formula  symmetry  system  theory  remark  result
EuAu  Cmcm  +1.6% biaxial strain in the (001) plane  r²SCAN  -  V/N 27 Å³ per atom
Al2GaN6Sc3  #8  under uniaxial strain of +1.6% in the [001] direction  SCAN  -  directionally averaged hole effective mass (harmonic mean) 0.643 m₀; E_strain 2.452 meV/atom; tension-positive uniaxial stress 4.206 GPa
Be3MoN3  #63  -  GGA-PBEsol  -  DOS near EF (about ±0.4 eV) 0.264 states/eV per atom
CaRhAs  P213  at 2 GPa  SCAN+rVV10  -  calculated band gap 0.0 eV
As3Be4Cs  #123  -  GGA-PBEsol  -  elastic stiffness coefficient c13 24.03 GPa; elastic stiffness coefficient c33 76.77 GPa; elastic stiffness coefficient c44 34.89 GPa; Voigt-Reuss-Hill Poisson ratio ν_VRH 0.203; polycrystalline longitudinal elastic wave velocity vl 4.693 km/s; S-wave velocity of the polycrystalline material 2.865 km/s
Lu2Si2Zn  #71  -  HSEsol+SOC  -  calculated band gap 0.0 eV
Pb2SeTe4Zn3  #71  with the lattice vectors of Pb2Cd3SeTe4  GGA-PBEsol  -  DOS near EF (about ±0.2 eV) 0.279 states/eV per atom
Cu2GeSTe3Zn  #8  -1.2% equibiaxial strain in (001)  r²SCAN  -  V/N 25 Å³ per atom
FeIrTaTi  #216  -  MACE-MPA-0 (machine-learned potential)  -  frequency of the lowest Γ-point optical mode (negative values denote imaginary frequencies) 122.8 cm^-1
KNbO6Sc2  #146  -  LAK  -  threshold energy for strong absorption (10 per micrometer) 4.311 eV; reflectivity R(λ = 589 nm) 13.36 %; index of refraction n for 589 nm light 2.152; Im(ñ) at 589 nm 0.000; index of refraction n for 193 nm light 2.348; Im(ñ) at 193 nm 1.167
C7H6N4Te3  P-1  -  r²SCAN+D4  doubtful: it includes the strain energy of another functional's geometry  enthalpy of formation 0.2 eV per atom
Pb2HgSnTeSe3  Pm  at 6 GPa  r²SCAN  -  DOS near EF (about ±0.2 eV) 0.163 states/eV per atom
NiAg2Mn2O6  R3  -  B1WC  -  net spin moment 0.2 μ_B/atom
CoRhTiTl  #119  with the lattice vectors of TiRhCoCd  WC  -  net spin moment 0.2 μ_B/atom
Ba2CaSe6Ta  #12  -  HSE06  -  DOS near EF (about ±0.2 eV) 0.239 states/eV per atom
Al4CuLa2Pt  #38  -  r²SCAN  -  frequency of the lowest Γ-point optical mode (negative values denote imaginary frequencies) 83.51 cm^-1